- lithium zinc silicate (Li2ZnSiO4) (#14), at 300 K: r2SCAN phonon thermal conductivity along the a axis 10 W/(m K), κL,b 8.6 W/(m K), κph ∥ c 10 W/(m K)